DFT results

## HfSn2O4 in P21/c
r2SCAN+rVV10 results
G-modulus: 46 GPa
modulus of elasticity in tension: 111 GPa

## Rh1 Se4 Zn3 in No. 215
r²SCAN results
ρ: 5.56 g/cc
cohesion energy: 3.05 eV atom⁻¹

## Ge5 Hf3 O24 Sr8 in No. 88, (110) slab
r²SCAN results
remark: may be polar
surface energy σ: 1.52 J m-2

## Ag1 Cs1 S2 Te1 U1 in No. 63
HSE06 results
calculated energy gap: 1.43 eV

## Sc2Re3Si in P63/mmc
r²SCAN results
ρ: 11.31 g/cc
formation energy ΔE_cp relative to the most competing phases: 23 meV per atom
cohesion energy: 6.41 eV atom⁻¹
Fermi-level density of states: 0.38 per eV per atom

## Cu2 Hf1 in No. 191
r²SCAN results
magnetic moment: 0.00 μB per atom

## As1 Br1 S1 in No. 14, (102̄) slab
r2SCAN+rVV10 results
E_vac − E_VBM: 6.55 eV

## Cs1 Dy1 Mg1 Se3 in No. 63, (010) slab, another cut
r2SCAN+rVV10 results
surface energy σ: 0.39 J m-2